Task: estimate the HSE06, as a correction to r2SCAN+rVV10 result for InGa2AlO6 (100) [C2/m].
Answer: IP_HSE06 7.67 eV and EA (HSE06, most stable surface) 3.58 eV

Q: What does HSE06, as a correction to r2SCAN+rVV10 give for ZrOTe (001) [P4/nmm]?
A: The IP_HSE06 is 5.43 eV and the EA (HSE06, most stable surface) is 4.26 eV.

Task: estimate the HSE06, as a correction to r2SCAN+rVV10 result for InAsO3 (0001) [R-3].
Answer: IP_HSE06 6.61 eV and EA (HSE06, most stable surface) 2.49 eV

Q: What does HSE06, as a correction to r2SCAN+rVV10 give for Cu2ZnSiTeS3 (221) [Cm] (remark: from the mean of two faces 0.3 eV apart)?
A: The IP_HSE06 is 5.68 eV and the EA (HSE06) is 3.69 eV.

Q: What does HSE06, as a correction to r2SCAN+rVV10 give for K2P3 (111) [Fmmm]?
A: The IP_HSE06 is 2.90 eV and the EA (HSE06) is 1.63 eV.

Q: What does HSE06, as a correction to r2SCAN+rVV10 give for the (001) surface of Tl2TeO2F4 [C2/m] (remark: the crystal distorts in a learned potential)?
A: The IP_HSE06 is 7.14 eV and the EA (HSE06) is 3.08 eV.

Task: estimate the HSE06, as a correction to r2SCAN+rVV10 result for the (110) surface of CsBrF [I4/mmm].
Answer: IP_HSE06 6.54 eV and EA (HSE06, most stable surface) 2.50 eV

Q: What does HSE06, as a correction to r2SCAN+rVV10 give for LaGeS3 (10-2) [P2_1/c] (remark: about 0.9 eV more on a face of like energy)?
A: The IP_HSE06 is 5.49 eV and the EA (HSE06, most stable surface) is 2.64 eV.